First-principles data

[PBE] Ni2Si5 (P4/mmm): density of states within about 0.4 eV of the Fermi energy = 0.345 states/eV per atom
[SevenNet-l3i5+D3(BJ) (machine-learned potential)] LaScNb2O8 (I-4): atomic volume = 12.6 Å³/atom
[PET-MAD-S 1.6 (machine-learned potential)] Zr6CN5 (C2/m), under biaxial strain of +0.5% in the (010) plane: atomic volume = 12.4 Å³/atom
[HSE06@PBE] Pb5Cl2Br8 (P4/n), in the Ba5Cl2Br8 lattice: theoretical energy band gap = 3.58 eV
[r2SCAN] Rb2NaMnF6 (I4/mmm): maximum site-projected spin moment = 3.730 μ_B
[WC] cubic KNbO3: effective mass of electrons = 0.37 m0
[GW (G0W0 from PBE)] Ga4Se3S (P3m1): theoretical direct gap Eg,dir = 1.787 eV
[PBE] Sr2HfFeO6 (Fm-3m): density of states within about 0.2 eV of the Fermi energy = 0.341 states/eV per atom, spin polarisation of the electronic states near the Fermi level = -100 %, maximum site-projected spin moment = 1.636 μ_B
[PBEsol] BeZnS2 (R3m), under biaxial strain of +1% in the (0001) plane: strain perpendicular to the (0001) plane = -0.527 %
[PBE+D4] zincblende CdSe, under biaxial strain of -1.5% in the (111) plane: theoretical energy band gap = 0.53 eV [measured: unstrained CdSe (zincblende, F-43m): band gap = 1.7 eV (300 K)]
[B3LYP+D3(BJ)] Mg2SiGeO6 (R3): theoretical energy band gap = 6.57 eV
[r2SCAN] K2Cd3Ga3 (R3m): density of states within about 0.2 eV of the Fermi energy = 0.338 states/eV per atom
[PBEsol] SiO2 (Pna2_1): lowest zone-centre optic mode frequency (negative when imaginary) = 95.13 cm⁻¹
[GFN1-xTB (tight binding)] wurtzite InN (P6_3mc), under biaxial strain of +1% in the (0001) plane: strain energy per atom = 1.425 meV atom⁻¹, half-trace of the in-plane stress tensor (compression negative) = 1.294 GPa
[optB86b-vdW] L12 PaIr3, under biaxial strain of +2.4% in the (001) plane (remark: without LO-TO splitting): ω_max(Γ) = 165 cm⁻¹
[PBE] ZrTiGeSi3 (C2), under biaxial strain of -3% in the (001) plane: distance from Ti to its farthest first-shell neighbor = 3.302 Å, strain perpendicular to the (001) plane = 1.001 %